Computed values

According to DD-r²SCANH, S substituting for Se in MgCdSe2 [P-4m2] (1 in 16) has a calculated maximum gap around the Fermi energy of 3.153 eV and a calculated energy gap between occupied and unoccupied states of 3.153 eV. According to WC, monoclinic La8Sb3As2S3 [C2/m, monoclinic] has a density of states N(E) averaged over approximately EF ± 0.4 eV of 0.372 states/eV per atom. According to vdW-DF3-opt1, W substituting for Mo (next to 3 S and 3 Se) in TaMoS3Se [P1] (1 in 4) has a density of states N(E) averaged over approximately EF ± 0.4 eV of 0.519 states/eV per atom. At the r²SCAN level, a neutral zinc vacancy defect (VZn) (site 3 of 3) in rhombohedral Sc2Zn3O6 [R3m, rhombohedral] (44-atom host supercell) shows a calculated maximum gap around the Fermi energy of 2.600 eV and a calculated energy gap between occupied and unoccupied states of 0.000 eV.